Crystal  Space group  System  Method  Result
InGaAl2N4  P-42m  -  revPBE  atomic volume 12.3 Å^3/atom
Al₅As₄Sb  I4̄m2  -1% biaxial strain in the (001) plane  DFT-PBEsol  E_strained − E_unstrained 1.584 meV/atom; direction-averaged in-plane stress σ_ip (positive for tension) -1.037 GPa